First-principles data

crystal, space group, method, remark, result
NaBa₄CuO₄(CO₃)₂, "I4̄2m, No. 121", r2SCAN + spin-orbit coupling, -, intrinsic Seebeck coefficient at 900 K with DOS scattering -487 μV/K
Ca₅Al₂Sb₆, "Pbam, No. 55", HSE06 + spin-orbit coupling, -, intrinsic Seebeck coefficient at 300 K with DOS scattering -345 μV/K; intrinsic Seebeck coefficient at 600 K with DOS scattering -124 μV/K; intrinsic Seebeck coefficient at 900 K with DOS scattering -19 μV/K
Ag₃AsS₄ (silver thioarsenate), "P4̄3n, No. 218", HSE06 + spin-orbit coupling, -, intrinsic Seebeck coefficient at 900 K with DOS scattering -740 μV/K
Zr₂Ni₂InBi, "I4̄2d, No. 122", r2SCAN + spin-orbit coupling, "The undoped crystal's own electrons and holes change the coefficient by 10 μV/K or more up to 10¹⁹ per cm³ at 600 K and up to 10²⁰ at 900 K, and the second set's often at heavier doping and lower temperature too. Those values, of which some even have their sign reversed, hang on the gap, and on giving electrons and holes the same relaxation time. HSE06 gives these bands a gap of 0.50 eV", intrinsic Seebeck coefficient at 300 K with DOS scattering -586 μV/K; intrinsic Seebeck coefficient at 600 K with DOS scattering -356 μV/K; intrinsic Seebeck coefficient at 900 K with DOS scattering -282 μV/K